Calculated properties

We ran DFT (r2SCAN) on an O atom (bonded to 3 In and 1 Ga; 2.95 Å from the defect) at an O vacancy (charge +2; the missing O was bonded to 2 In, 1 Ga and 1 Zn; nearest metals Ga at 2.2 Å, Zn at 2.4 Å, In at 2.4 Å, In at 3.0 Å and Zn at 3.4 Å) in InGaZnO4 in the amorphous phase (remark: not checked against measurements; a learned potential made the glass; without the cell's charged background, about 0.2 eV higher per unit of positive charge; with the core hole its sign may differ) and found that its O 1s XPS binding energy shift (initial-state approximation) referenced to the mean of all O sites in the defect-free film is 0.04 eV and its O 1s binding energy shift without final-state effects, relative to the same atom in the absence of the defect is 0.14 eV.